Relaxed structures from a DFT study of Mg on In's site next to N on P's site in InP (F-43m)

They can include metastable forms and reference structures, such as a clean host or a free molecule. Learned potentials proposed many of the starting structures, and made any amorphous part.

A periodic cell (In127MgNP127, charge -1), relaxed in HSE06:
256
Lattice="-11.8042 11.8042 11.8042 11.8042 -11.8042 11.8042 11.8042 11.8042 -11.8042" pbc="T T T"
In 9.04 12.007 -9.04
In 11.844 8.889 -8.88
P 10.331 10.397 -7.459
P 7.389 7.391 -7.39
P 13.276 7.382 -7.379
P 7.439 13.278 -7.44
In 8.87 8.908 -5.961
In 5.911 5.915 -5.911
In 11.807 5.908 -5.905
In 5.948 11.815 -5.948
P 10.323 7.407 -4.457
P 4.451 13.275 -4.451
P 7.376 4.431 -4.43
P 13.283 4.428 -4.424
P 4.43 7.381 -4.43
P 7.389 10.337 -4.441
In 5.893 2.952 -2.953
In 11.805 2.952 -2.951
In 2.954 5.898 -2.954
In 8.855 5.92 -2.97
In 5.91 8.859 -2.963
In 11.806 8.854 -2.959
In 2.966 11.805 -2.966
In 8.859 11.81 -2.957
In 5.899 14.758 -2.952
In 17.765 2.934 -2.896
In 14.768 5.894 -2.945
In 2.937 17.727 -2.937
P 7.373 1.476 -1.475
P 13.281 1.474 -1.476
P 4.423 4.425 -1.472
P 10.325 4.436 -1.486
P 16.245 4.415 -1.468
P 1.474 7.369 -1.474
P 7.376 7.381 -1.479
P 13.283 7.375 -1.479
P 4.429 10.325 -1.479
P 10.33 10.328 -1.477
P 1.484 13.279 -1.484
P 7.377 13.28 -1.476
P 4.422 16.237 -1.478
P 1.466 19.204 -1.466
P 1.376 1.431 -1.375
P 19.263 1.473 -1.408
In 5.885 0.005 0.005
In 2.915 2.925 -0.04
In 14.761 2.945 0.006
In 8.85 2.954 -0.006
In 0.002 5.877 -0.003
In 5.897 5.899 -0.003
In 11.804 5.902 -0.002
In 2.95 8.845 -0.002
In 8.852 8.853 -0.001
In 0.004 11.806 -0.004
In 5.902 11.802 0
In 2.95 14.76 0
In -0.005 17.724 0.005
P 1.375 -1.375 1.431
P 7.373 -1.475 1.475
P 13.281 -1.476 1.474
P 19.263 -1.408 1.472
N -1.5 1.499 1.499
P 4.405 1.474 1.474
P 10.327 1.475 1.475
P 16.243 1.475 1.475
P 1.407 4.345 1.473
P 7.375 4.425 1.476
P 13.28 4.427 1.476
P 4.397 7.347 1.481
P -1.475 7.366 1.475
P 10.329 7.378 1.476
P 1.476 10.328 1.474
P 7.368 10.319 1.479
P -1.475 13.281 1.475
P 4.427 13.281 1.476
P 1.475 16.235 1.475
P -1.474 19.203 1.474
In -0.203 2.764 2.764
In 17.765 -2.896 2.934
In 2.915 -0.039 2.924
In 14.761 0.006 2.945
In 5.889 2.937 2.937
In 2.896 5.843 2.934
In -0.006 8.848 2.945
In 5.884 8.834 2.949
In -2.937 17.72 2.937
In 5.893 -2.953 2.952
In 11.805 -2.951 2.952
In 8.85 -0.006 2.954
In 11.802 2.954 2.954
In 17.719 2.956 2.956
In -2.956 5.89 2.956
In 8.851 5.9 2.952
In 14.757 5.905 2.954
In 11.804 8.854 2.955
In -2.954 11.807 2.954
In 2.951 11.804 2.952
In 8.85 11.798 2.954
In 0.006 14.758 2.954
In 5.904 14.757 2.954
In 2.953 17.715 2.952
P 1.407 1.473 4.345
P 7.376 -4.43 4.43
P 13.283 -4.424 4.428
P 4.423 -1.472 4.425
P 10.325 -1.485 4.436
P 16.245 -1.467 4.415
P 7.375 1.476 4.425
P 13.28 1.476 4.427
P -1.474 4.365 4.364
P 4.413 4.415 4.414
P 10.332 4.436 4.435
P 16.232 4.428 4.427
P -4.427 7.376 4.427
P 1.467 7.364 4.415
P 7.374 7.374 4.428
P 13.282 7.382 4.432
P -1.476 10.328 4.427
P 4.424 10.326 4.428
P 10.329 10.329 4.431
P -4.436 13.276 4.436
P 1.486 13.284 4.436
P 7.379 13.28 4.429
P -1.476 16.233 4.425
P 4.43 16.233 4.43
In 2.896 2.934 5.843
In 5.912 -5.911 5.915
In 11.807 -5.905 5.907
In 2.954 -2.954 5.898
In 8.855 -2.97 5.92
In 14.768 -2.945 5.894
In 0.002 -0.003 5.877
In 5.897 -0.003 5.899
In 11.804 -0.002 5.902
In -2.957 2.957 5.89
In 8.851 2.952 5.9
In 14.757 2.954 5.905
In -5.907 5.908 5.907
In -0.011 5.857 5.856
In 5.889 5.892 5.892
In 11.8 5.921 5.921
In 2.945 8.841 5.893
In -2.954 8.852 5.905
In 8.852 8.851 5.911
In -5.921 11.808 5.921
In 0.002 11.805 5.902
In 5.905 11.802 5.907
In -2.952 14.758 5.9
In 2.97 14.754 5.92
P 4.397 1.481 7.347
P 7.389 -7.389 7.391
P 13.276 -7.379 7.381
P 10.323 -4.457 7.407
P 4.43 -4.43 7.381
P 1.474 -1.474 7.369
P 7.376 -1.478 7.38
P 13.283 -1.479 7.375
P -1.475 1.475 7.365
P 10.329 1.477 7.377
P -4.427 4.428 7.376
P 1.467 4.415 7.363
P 7.374 4.428 7.374
P 13.282 4.433 7.382
P -7.383 7.383 7.383
P -1.471 7.353 7.353
P 4.423 7.373 7.373
P 10.338 7.405 7.405
P -4.433 10.327 7.382
P 1.479 10.325 7.375
P 7.379 10.332 7.381
P -7.406 13.271 7.406
P -1.476 13.28 7.378
P 4.457 13.285 7.406
In 2.95 -0.002 8.845
In -0.006 2.945 8.847
In 5.884 2.95 8.833
In 2.945 5.894 8.84
In -0.001 8.838 8.838
In 5.906 8.849 8.849
In 11.844 -8.88 8.889
In 8.87 -5.961 8.908
In 5.91 -2.963 8.859
In 11.806 -2.959 8.854
In 8.852 0 8.853
In 11.804 2.956 8.854
In -2.954 5.905 8.852
In 8.852 5.911 8.851
In -5.923 8.867 8.867
In 11.768 8.924 8.924
In -8.925 11.84 8.925
In -2.955 11.804 8.854
In 2.959 11.802 8.854
In 8.879 11.764 8.888
P 7.389 -4.44 10.337
P 4.429 -1.479 10.325
P 10.33 -1.476 10.328
P 1.476 1.474 10.327
P 7.368 1.479 10.318
P -1.476 4.427 10.328
P 4.423 4.428 10.325
P 10.329 4.431 10.329
P -4.433 7.382 10.326
P 1.479 7.375 10.325
P 7.379 7.381 10.332
P -7.4 10.339 10.339
P -1.474 10.32 10.32
P 4.435 10.33 10.33
P 10.331 -7.459 10.397
P 10.372 10.428 10.428
In 5.948 -5.947 11.814
In 2.966 -2.966 11.805
In 8.859 -2.956 11.81
In 0.004 -0.004 11.806
In 5.902 0 11.802
In -2.955 2.955 11.806
In 2.951 2.952 11.804
In 8.85 2.954 11.798
In -5.921 5.922 11.808
In 0.002 5.902 11.804
In 5.905 5.907 11.801
In -8.925 8.925 11.84
In -2.955 8.854 11.804
In 2.959 8.854 11.802
In 8.879 8.888 11.764
In -0.001 11.8 11.8
In 5.927 11.801 11.801
In 9.04 -9.04 12.007
Mg 11.536 -11.538 12.069
P 7.439 -7.439 13.278
P 4.451 -4.451 13.275
P 1.484 -1.484 13.278
P 7.377 -1.476 13.28
P -1.475 1.475 13.281
P 4.427 1.476 13.28
P -4.436 4.436 13.276
P 1.486 4.436 13.283
P 7.379 4.429 13.28
P -7.406 7.406 13.27
P -1.476 7.378 13.28
P 4.457 7.407 13.285
In 5.899 -2.952 14.758
In 2.95 0 14.76
In 0.006 2.954 14.758
In 5.904 2.954 14.756
In -2.952 5.9 14.758
In 2.97 5.92 14.754
P 4.422 -1.478 16.237
P 1.475 1.476 16.235
P -1.476 4.425 16.233
P 4.43 4.431 16.233
In 2.937 -2.937 17.727
In -0.005 0.005 17.724
In -2.937 2.937 17.72
In 2.953 2.952 17.715
P 1.466 -1.466 19.204
P -1.474 1.474 19.203

A periodic cell (In127MgNP127, charge -1), relaxed in DD-r2SCAN (10.3% exact exchange):
256
Lattice="-11.784 11.784 11.784 11.784 -11.784 11.784 11.784 11.784 -11.784" pbc="T T T"
In 9.024 11.986 -9.024
In 11.823 8.873 -8.863
P 7.376 7.378 -7.376
P 13.252 7.368 -7.366
P 10.313 10.379 -7.445
P 7.426 13.256 -7.427
In 8.854 8.893 -5.951
In 5.9 5.905 -5.901
In 11.785 5.897 -5.894
In 5.937 11.794 -5.938
P 7.362 4.423 -4.422
P 13.259 4.421 -4.415
P 4.422 7.368 -4.422
P 10.304 7.395 -4.449
P 7.375 10.319 -4.432
P 4.443 13.252 -4.444
In 8.838 5.911 -2.965
In 5.899 8.844 -2.958
In 11.785 8.839 -2.953
In 2.96 11.785 -2.961
In 8.843 11.79 -2.951
In 5.882 2.947 -2.948
In 11.783 2.947 -2.945
In 17.735 2.929 -2.89
In 2.948 5.888 -2.949
In 14.741 5.884 -2.939
In 5.888 14.733 -2.947
In 2.931 17.697 -2.931
P 7.36 1.473 -1.472
P 13.257 1.472 -1.473
P 4.415 4.418 -1.469
P 10.306 4.429 -1.483
P 16.216 4.408 -1.464
P 1.47 7.357 -1.471
P 7.363 7.368 -1.475
P 13.259 7.363 -1.476
P 4.421 10.308 -1.476
P 10.311 10.311 -1.473
P 1.481 13.256 -1.481
P 7.364 13.257 -1.473
P 4.414 16.209 -1.475
P 1.462 19.171 -1.463
P 1.372 1.43 -1.372
P 19.229 1.471 -1.405
In 5.874 0.005 0.006
In 2.91 2.92 -0.039
In 8.834 2.949 -0.005
In 14.734 2.94 0.006
In 0.002 5.868 -0.002
In 5.886 5.89 -0.002
In 11.783 5.892 -0.001
In 2.944 8.831 -0.001
In 8.836 8.838 0
In 0.003 11.786 -0.003
In 5.891 11.782 0.001
In 2.944 14.735 0.001
In -0.006 17.693 0.006
Mg -0.266 0.265 0.266
P 1.372 -1.373 1.43
P 7.36 -1.473 1.473
P 13.257 -1.473 1.472
P 19.229 -1.405 1.471
N -1.495 1.494 1.494
P 4.397 1.472 1.472
P 10.308 1.473 1.473
P 16.214 1.472 1.473
P 1.404 4.338 1.471
P 7.362 4.418 1.474
P 13.256 4.42 1.474
P 4.389 7.335 1.479
P -1.473 7.354 1.473
P 10.31 7.365 1.475
P 1.472 10.31 1.472
P 7.354 10.301 1.477
P -1.474 13.259 1.473
P 4.418 13.258 1.473
P 1.472 16.207 1.473
P -1.472 19.17 1.472
In -0.203 2.759 2.759
In 5.882 -2.948 2.947
In 11.783 -2.945 2.948
In 17.735 -2.891 2.929
In 2.91 -0.039 2.921
In 8.834 -0.006 2.95
In 14.734 0.006 2.941
In 5.878 2.932 2.933
In 2.89 5.833 2.929
In 8.835 5.89 2.948
In 14.73 5.895 2.949
In -0.007 8.833 2.941
In 5.872 8.818 2.945
In 2.945 11.784 2.948
In 8.834 11.778 2.949
In 0.005 14.733 2.95
In 5.893 14.732 2.949
In -2.933 17.689 2.933
In 2.947 17.685 2.947
In 11.781 2.95 2.95
In 17.687 2.952 2.952
In -2.952 5.88 2.952
In 11.783 8.839 2.951
In -2.951 11.787 2.95
P 1.404 1.471 4.339
P 7.362 -4.422 4.423
P 13.259 -4.416 4.421
P 4.415 -1.469 4.418
P 10.306 -1.483 4.43
P 16.216 -1.465 4.408
P 7.362 1.474 4.418
P 13.256 1.473 4.42
P -1.472 4.357 4.357
P 4.405 4.408 4.408
P 10.314 4.428 4.429
P 16.203 4.42 4.42
P -4.421 7.364 4.42
P 1.464 7.351 4.408
P 7.36 7.362 4.421
P 13.258 7.37 4.425
P -1.474 10.311 4.42
P 4.415 10.308 4.421
P 10.31 10.311 4.424
P -4.429 13.253 4.429
P 1.482 13.261 4.429
P 7.365 13.258 4.421
P -1.474 16.205 4.418
P 4.421 16.205 4.423
In 2.89 2.929 5.833
In -0.011 5.846 5.846
In 5.9 -5.901 5.905
In 11.785 -5.894 5.898
In 8.838 -2.965 5.911
In 2.948 -2.949 5.888
In 14.741 -2.94 5.884
In 0.002 -0.003 5.868
In 5.886 -0.002 5.89
In 11.783 -0.002 5.893
In 8.835 2.948 5.891
In 14.73 2.949 5.895
In -2.952 2.952 5.881
In -5.898 5.898 5.898
In 5.878 5.883 5.883
In 11.779 5.912 5.912
In -2.95 8.837 5.895
In 2.939 8.826 5.884
In 8.836 8.836 5.901
In -5.913 11.788 5.912
In 0.001 11.784 5.893
In 5.893 11.782 5.898
In -2.948 14.732 5.891
In 2.965 14.729 5.911
P 4.389 1.479 7.335
P -1.469 7.34 7.34
P 7.376 -7.376 7.378
P 13.252 -7.366 7.369
P 4.422 -4.423 7.369
P 10.304 -4.449 7.395
P 1.47 -1.471 7.357
P 7.363 -1.476 7.369
P 13.259 -1.476 7.363
P -1.473 1.472 7.354
P 10.31 1.474 7.366
P -4.421 4.42 7.364
P 1.464 4.408 7.352
P 7.36 4.421 7.362
P 13.258 4.425 7.37
P -7.371 7.37 7.371
P 4.415 7.361 7.362
P 10.319 7.394 7.394
P -4.426 10.309 7.37
P 1.475 10.308 7.363
P 7.365 10.315 7.369
P -7.394 13.248 7.394
P -1.475 13.257 7.366
P 4.449 13.263 7.395
In 5.899 -2.958 8.845
In 11.785 -2.953 8.839
In 2.944 -0.001 8.831
In 8.836 0 8.839
In -0.007 2.94 8.833
In 5.872 2.945 8.819
In 11.783 2.951 8.84
In -2.95 5.895 8.837
In 2.939 5.884 8.826
In 8.836 5.901 8.836
In -0.002 8.823 8.823
In 5.895 8.835 8.835
In -2.951 11.784 8.84
In 2.953 11.782 8.839
In 11.823 -8.864 8.873
In 8.854 -5.951 8.894
In -5.914 8.852 8.853
In 11.747 8.91 8.911
In 8.863 11.744 8.873
In -8.911 11.82 8.911
P 7.375 -4.433 10.319
P 4.421 -1.476 10.308
P 10.311 -1.474 10.311
P 1.472 1.472 10.311
P 7.354 1.477 10.301
P -1.474 4.42 10.311
P 4.415 4.42 10.309
P 10.31 4.423 10.312
P -4.426 7.37 10.309
P 1.475 7.363 10.308
P 7.365 7.368 10.315
P -7.388 10.321 10.321
P -1.473 10.302 10.303
P 4.426 10.313 10.313
P 10.313 -7.446 10.379
P 10.354 10.411 10.412
In 8.863 8.873 11.745
In 5.937 -5.938 11.795
In 2.96 -2.961 11.786
In 8.843 -2.951 11.79
In 0.003 -0.004 11.786
In 5.891 0.001 11.783
In -2.951 2.95 11.787
In 2.945 2.947 11.784
In 8.834 2.949 11.779
In -5.913 5.912 11.788
In 0.001 5.892 11.785
In 5.893 5.897 11.782
In -2.951 8.839 11.784
In 2.953 8.839 11.783
In -8.911 8.91 11.821
In -0.003 11.78 11.781
In 5.916 11.781 11.782
In 9.024 -9.025 11.986
P -7.394 7.394 13.248
P 7.426 -7.427 13.256
P 4.443 -4.444 13.252
P 1.481 -1.482 13.256
P 7.363 -1.473 13.258
P -1.474 1.473 13.259
P 4.418 1.473 13.258
P -4.429 4.429 13.254
P 1.482 4.429 13.261
P 7.365 4.421 13.258
P -1.475 7.365 13.257
P 4.449 7.395 13.263
In 5.888 -2.947 14.733
In 2.944 0 14.735
In 0.005 2.949 14.733
In 5.893 2.948 14.732
In -2.948 5.89 14.733
In 2.965 5.911 14.729
P 4.414 -1.475 16.209
P 1.472 1.473 16.208
P -1.474 4.418 16.205
P 4.421 4.423 16.205
In 2.931 -2.932 17.697
In -0.006 0.005 17.694
In -2.933 2.932 17.69
In 2.947 2.947 17.685
P 1.462 -1.463 19.172
P -1.472 1.472 19.17

A periodic cell (In127MgNP127, charge -1), relaxed in r2SCAN:
256
Lattice="-11.8135 11.8135 11.8135 11.8135 -11.8135 11.8135 11.8135 11.8135 -11.8135" pbc="T T T"
In 9.047 12.016 -9.047
In 11.853 8.896 -8.886
P 10.339 10.405 -7.464
P 7.394 7.396 -7.394
P 13.285 7.387 -7.384
P 7.445 13.289 -7.446
In 8.876 8.915 -5.966
In 5.952 11.824 -5.952
In 5.915 5.92 -5.915
In 11.815 5.912 -5.909
P 10.33 7.413 -4.46
P 4.454 13.285 -4.455
P 7.38 4.434 -4.433
P 13.292 4.432 -4.427
P 4.433 7.387 -4.433
P 7.394 10.345 -4.443
In 5.897 2.954 -2.955
In 11.813 2.955 -2.953
In 2.956 5.903 -2.956
In 8.86 5.926 -2.972
In 5.914 8.867 -2.965
In 11.814 8.861 -2.96
In 2.968 11.815 -2.968
In 8.865 11.82 -2.958
In 5.903 14.77 -2.954
In 17.779 2.936 -2.898
In 14.778 5.899 -2.947
In 2.938 17.741 -2.938
P 7.378 1.477 -1.476
P 13.29 1.476 -1.477
P 4.426 4.429 -1.472
P 10.332 4.44 -1.486
P 16.256 4.419 -1.468
P 1.474 7.375 -1.474
P 7.381 7.387 -1.479
P 13.293 7.381 -1.48
P 4.432 10.334 -1.479
P 10.337 10.337 -1.477
P 1.485 13.289 -1.485
P 7.382 13.291 -1.476
P 4.425 16.25 -1.478
P 1.466 19.22 -1.466
P 1.373 1.431 -1.374
P 19.277 1.474 -1.409
In 5.888 0.005 0.006
In 2.917 2.927 -0.04
In 14.771 2.948 0.006
In 8.856 2.957 -0.005
In 0.002 5.882 -0.002
In 5.901 5.904 -0.002
In 11.812 5.907 -0.001
In 2.952 8.853 -0.001
In 8.858 8.861 0
In 0.003 11.815 -0.003
In 5.906 11.812 0.001
In 2.951 14.772 0.001
In -0.006 17.738 0.006
Mg -0.265 0.264 0.264
P 1.373 -1.374 1.432
P 7.378 -1.476 1.477
P 13.29 -1.477 1.476
P 19.277 -1.409 1.474
N -1.494 1.493 1.494
P 4.407 1.475 1.476
P 10.334 1.476 1.477
P 16.254 1.476 1.476
P 1.408 4.349 1.474
P 7.381 4.429 1.478
P 13.29 4.431 1.477
P -1.477 7.372 1.476
P 4.4 7.353 1.483
P 10.336 7.384 1.478
P 1.476 10.336 1.476
P 7.373 10.327 1.481
P -1.477 13.292 1.477
P 4.429 13.291 1.477
P 1.475 16.248 1.477
P -1.476 19.219 1.476
In -0.203 2.766 2.766
In 17.779 -2.898 2.937
In 2.917 -0.04 2.927
In 14.771 0.006 2.948
In 5.892 2.939 2.94
In 2.897 5.847 2.937
In -0.007 8.855 2.948
In -2.94 17.734 2.94
In 5.897 -2.955 2.955
In 11.813 -2.953 2.955
In 8.856 -0.006 2.957
In 11.81 2.957 2.957
In 17.731 2.959 2.959
In -2.96 5.895 2.959
In 8.857 5.905 2.955
In 14.767 5.91 2.957
In 5.887 8.84 2.953
In 11.812 8.862 2.958
In -2.958 11.816 2.958
In 2.952 11.813 2.955
In 8.856 11.808 2.957
In 0.005 14.77 2.957
In 5.908 14.768 2.956
In 2.955 17.729 2.955
P 1.408 1.474 4.349
P 7.38 -4.433 4.435
P 13.292 -4.427 4.432
P 4.425 -1.473 4.429
P 10.332 -1.487 4.441
P 16.256 -1.469 4.419
P 7.38 1.477 4.429
P 13.29 1.477 4.431
P -1.476 4.368 4.368
P 4.416 4.419 4.419
P 10.34 4.44 4.44
P 16.244 4.431 4.431
P -4.432 7.382 4.431
P 1.468 7.37 4.419
P 7.379 7.38 4.432
P 13.292 7.388 4.437
P -1.478 10.337 4.431
P 4.426 10.334 4.432
P 10.336 10.337 4.435
P -4.441 13.287 4.44
P 1.486 13.294 4.441
P 7.384 13.291 4.433
P -1.478 16.246 4.429
P 4.432 16.246 4.434
In 2.897 2.936 5.847
In 5.915 -5.916 5.92
In 11.815 -5.909 5.913
In 2.956 -2.956 5.903
In 8.86 -2.973 5.926
In 14.778 -2.947 5.899
In 0.002 -0.002 5.882
In 5.901 -0.002 5.905
In 11.812 -0.002 5.908
In -2.96 2.959 5.895
In 8.857 2.955 5.905
In 14.767 2.956 5.91
In -5.913 5.912 5.913
In -0.011 5.861 5.861
In 5.893 5.897 5.898
In 11.809 5.927 5.927
In 2.946 8.848 5.899
In -2.957 8.859 5.91
In 8.858 8.858 5.916
In -5.928 11.817 5.927
In 0.001 11.814 5.908
In 5.908 11.811 5.912
In -2.956 14.769 5.905
In 2.972 14.766 5.926
P 7.394 -7.395 7.397
P 13.285 -7.385 7.388
P 10.33 -4.46 7.414
P 4.433 -4.434 7.387
P 1.474 -1.475 7.376
P 7.381 -1.479 7.387
P 13.293 -1.48 7.381
P -1.477 1.476 7.372
P 4.399 1.483 7.353
P 10.336 1.478 7.384
P -4.432 4.431 7.383
P 1.468 4.419 7.37
P 7.379 4.432 7.38
P 13.292 4.436 7.389
P -7.39 7.389 7.389
P -1.473 7.358 7.359
P 4.426 7.38 7.38
P 10.346 7.412 7.413
P -4.437 10.335 7.389
P 1.479 10.333 7.381
P 7.384 10.341 7.387
P -7.413 13.281 7.413
P -1.479 13.29 7.384
P 4.46 13.296 7.413
In 5.887 2.952 8.841
In 2.946 5.899 8.848
In -0.002 8.845 8.845
In 11.853 -8.886 8.896
In 8.876 -5.966 8.916
In 5.914 -2.965 8.867
In 11.814 -2.961 8.861
In 2.951 -0.001 8.853
In 8.858 0 8.861
In -0.007 2.948 8.855
In 11.813 2.958 8.862
In -2.957 5.91 8.86
In 8.858 5.916 8.858
In -5.929 8.875 8.875
In 5.91 8.857 8.857
In 11.776 8.933 8.933
In -2.959 11.814 8.862
In 2.96 11.812 8.861
In 8.885 11.773 8.896
In -8.934 11.85 8.934
P 7.394 -4.444 10.345
P 4.432 -1.48 10.334
P 10.337 -1.477 10.337
P 1.476 1.476 10.336
P 7.372 1.481 10.327
P -1.478 4.431 10.337
P 4.426 4.432 10.334
P 10.336 4.435 10.338
P -4.437 7.388 10.335
P 1.479 7.381 10.334
P 7.384 7.387 10.341
P -7.407 10.347 10.347
P -1.476 10.328 10.328
P 4.437 10.338 10.339
P 10.339 -7.464 10.405
P 10.381 10.439 10.439
In 5.952 -5.953 11.824
In 2.967 -2.968 11.815
In 8.865 -2.959 11.82
In 0.003 -0.004 11.816
In 5.905 0.001 11.812
In -2.958 2.957 11.817
In 2.952 2.955 11.814
In 8.856 2.956 11.808
In -5.927 5.927 11.818
In 0.001 5.907 11.814
In 5.908 5.912 11.812
In -2.959 8.861 11.814
In 2.96 8.861 11.812
In 8.885 8.895 11.774
In -0.003 11.81 11.81
In 5.931 11.811 11.811
In -8.934 8.933 11.851
In 9.047 -9.048 12.016
P 7.445 -7.446 13.289
P 4.454 -4.455 13.286
P 1.485 -1.485 13.289
P 7.382 -1.477 13.291
P -1.477 1.477 13.292
P 4.429 1.477 13.292
P -4.44 4.44 13.287
P 1.486 4.44 13.295
P 7.384 4.432 13.291
P -7.413 7.413 13.281
P -1.479 7.384 13.291
P 4.46 7.413 13.297
In 5.903 -2.954 14.77
In 2.951 0 14.772
In 0.005 2.957 14.77
In 5.908 2.956 14.769
In -2.956 5.905 14.77
In 2.972 5.926 14.766
P 1.475 1.477 16.249
P -1.478 4.429 16.246
P 4.433 4.434 16.246
P 4.424 -1.479 16.25
In 2.938 -2.939 17.742
In -0.006 0.005 17.738
In -2.94 2.939 17.734
In 2.955 2.954 17.73
P 1.466 -1.466 19.22
P -1.476 1.475 19.219
